Calculated properties

| Crystal | Space group | Theory | Result |
|---|---|---|---|
| V<sub>3</sub>PtC | Pm-3m | DFT (r2SCAN) | average net Bader charge per V atom 1.29 e; average net Bader charge per Pt atom -1.87 e; average net Bader charge per C atom -1.99 e |
| iron tetraboride | Immm | DFT (r2SCAN) | average net Bader charge per Fe atom 0.53 e; average net Bader charge per B atom -0.13 e |
| Hf<sub>5</sub>Ga<sub>2</sub>Sb | I4/mcm | DFT (r2SCAN) | average net Bader charge per Hf atom 0.98 e; average net Bader charge per Ga atom -1.54 e; average net Bader charge per Sb atom -1.83 e |
| CrMo<sub>2</sub>S<sub>4</sub> | C2/c | DFT (r2SCAN) | average net Bader charge per Cr atom 1.25 e; average net Bader charge per Mo atom 1.21 e; average net Bader charge per S atom -0.92 e |
| HfPd<sub>9</sub>Sb<sub>2</sub> | P4/mmm | DFT (r2SCAN) | average net Bader charge per Hf atom 1.86 e; average net Bader charge per Pd atom -0.33 e; average net Bader charge per Sb atom 0.57 e |
| Ti3Sn | Cmcm | DFT (r2SCAN) | average net Bader charge per Ti atom 0.57 e; average net Bader charge per Sn atom -1.71 e |
| CaSc<sub>2</sub>Au<sub>2</sub> | P4/mbm | DFT (r2SCAN) | average net Bader charge per Ca atom 1.25 e; average net Bader charge per Sc atom 1.53 e; average net Bader charge per Au atom -2.16 e |
| MnIrO<sub>4</sub> | I4<sub>1</sub>md | r²SCAN+U | average net Bader charge per Mn atom 2.00 e; average net Bader charge per Ir atom 1.95 e; average net Bader charge per O atom -0.99 e |
| YRh4Ga2Al | R-3m | DFT (r2SCAN) | average net Bader charge per Y atom 1.63 e; average net Bader charge per Rh atom -1.11 e; average net Bader charge per Ga atom 0.40 e; average net Bader charge per Al atom 2.03 e |
| FrPtTl | C2/m | DFT (r2SCAN) | average net Bader charge per Fr atom 0.70 e; average net Bader charge per Pt atom -0.81 e; average net Bader charge per Tl atom 0.12 e |
| Sn6SbTe3S2 | C2/m | r²SCAN+rVV10 | average net Bader charge per Sn atom 0.75 e; average net Bader charge per Sb atom -0.53 e; average net Bader charge per Te atom -0.66 e; average net Bader charge per S atom -1.01 e |
| Li2Pb3ThTe6 | C2/m | r²SCAN+rVV10 | average net Bader charge per Li atom 0.91 e; average net Bader charge per Pb atom 0.80 e; average net Bader charge per Th atom 2.02 e; average net Bader charge per Te atom -1.04 e |
| Ti<sub>5</sub>Nb<sub>5</sub>As<sub>6</sub> | Amm2 | DFT (r2SCAN) | average net Bader charge per Ti atom 1.11 e; average net Bader charge per Nb atom 0.75 e; average net Bader charge per As atom -1.55 e |
| LiCaNp<sub>2</sub>O<sub>8</sub> | Cm | r²SCAN+U | average net Bader charge per Li atom 0.93 e; average net Bader charge per Ca atom 1.64 e; average net Bader charge per Np atom 2.90 e; average net Bader charge per O atom -1.04 e |
| In<sub>2</sub>Ga<sub>4</sub>Sn | Cmmm | DFT (r2SCAN) | average net Bader charge per In atom 0.12 e; average net Bader charge per Ga atom -0.08 e; average net Bader charge per Sn atom 0.09 e |
| Cd<sub>2</sub>Sn<sub>3</sub>O<sub>8</sub> | C2/m | DFT (r2SCAN) | average net Bader charge per Cd atom 1.37 e; average net Bader charge per Sn atom 2.52 e; average net Bader charge per O atom -1.29 e |
| Ta<sub>4</sub>GeB | P4/mcc | DFT (r2SCAN) | average net Bader charge per Ta atom 0.68 e; average net Bader charge per Ge atom -1.17 e; average net Bader charge per B atom -1.55 e |
| K<sub>8</sub>Sb<sub>2</sub>Po | Immm | r²SCAN+rVV10 | average net Bader charge per K atom 0.72 e; average net Bader charge per Sb atom -2.09 e; average net Bader charge per Po atom -1.56 e |
| RaHfTeO<sub>6</sub> | P-31c | DFT (r2SCAN) | average net Bader charge per Ra atom 1.75 e; average net Bader charge per Hf atom 2.71 e; average net Bader charge per Te atom 3.42 e; average net Bader charge per O atom -1.31 e |
| Y<sub>2</sub>IrCu<sub>2</sub> | C2/m | DFT (r2SCAN) | average net Bader charge per Y atom 1.64 e; average net Bader charge per Ir atom -1.74 e; average net Bader charge per Cu atom -0.77 e |
| Y<sub>4</sub>Pd<sub>3</sub> | R-3m | DFT (r2SCAN) | average net Bader charge per Y atom 1.55 e; average net Bader charge per Pd atom -2.07 e |
| CsCuNiF5 | Imma | r²SCAN+U | average net Bader charge per Cs atom 0.94 e; average net Bader charge per Cu atom 1.33 e; average net Bader charge per Ni atom 1.51 e; average net Bader charge per F atom -0.76 e |
| BaIn<sub>3</sub>Ge | I4mm | DFT (r2SCAN) | average net Bader charge per Ba atom 1.28 e; average net Bader charge per In atom -0.18 e; average net Bader charge per Ge atom -0.74 e |
| Ni3VTe2Se2 | Cmm2 | DFT (r2SCAN) | average net Bader charge per Ni atom 0.19 e; average net Bader charge per V atom 1.21 e; average net Bader charge per Te atom -0.27 e; average net Bader charge per Se atom -0.61 e |
| Zr<sub>4</sub>NiC<sub>3</sub> | P6<sub>3</sub>/mmc | DFT (r2SCAN) | average net Bader charge per Zr atom 1.84 e; average net Bader charge per Ni atom -1.22 e; average net Bader charge per C atom -2.05 e |
| LaRuPd<sub>2</sub>Ga<sub>4</sub> | R-3m | DFT (r2SCAN) | average net Bader charge per La atom 1.48 e; average net Bader charge per Ru atom -0.61 e; average net Bader charge per Pd atom -0.81 e; average net Bader charge per Ga atom 0.19 e |
| CsBaPTe<sub>4</sub> | P2<sub>1</sub>/m | r²SCAN+rVV10 | average net Bader charge per Cs atom 0.79 e; average net Bader charge per Ba atom 1.42 e; average net Bader charge per P atom -0.21 e; average net Bader charge per Te atom -0.50 e |
| LuFe<sub>4</sub>Ge<sub>2</sub> | P4<sub>2</sub>/mnm | DFT (r2SCAN) | average net Bader charge per Lu atom 1.61 e; average net Bader charge per Fe atom 0.06 e; average net Bader charge per Ge atom -0.92 e |
| YNi<sub>2</sub>Al<sub>2</sub> | P4/nmm | DFT (r2SCAN) | average net Bader charge per Y atom 1.72 e; average net Bader charge per Ni atom -2.20 e; average net Bader charge per Al atom 1.34 e |
| Ba2ZrTaS6 | R-3m | DFT (r2SCAN) | average net Bader charge per Ba atom 1.58 e; average net Bader charge per Zr atom 2.05 e; average net Bader charge per Ta atom 2.06 e; average net Bader charge per S atom -1.21 e |
| Mg<sub>4</sub>FeO<sub>5</sub> | P-1 | r²SCAN+U | average net Bader charge per Mg atom 1.75 e; average net Bader charge per Fe atom 1.40 e; average net Bader charge per O atom -1.68 e |
| LiO2 | P21/c | DFT (r2SCAN) | average net Bader charge per Li atom 0.90 e; average net Bader charge per O atom -0.45 e |